DFT results

* gaseous BBr2(SH)⁺, doublet, cation of: dibromo(sulfanyl)borane: ωB97X-D3(BJ) max. Hirshfeld spin on any one Br atom 0.27, Hirshfeld spin population on the sulfanyl ligand 0.71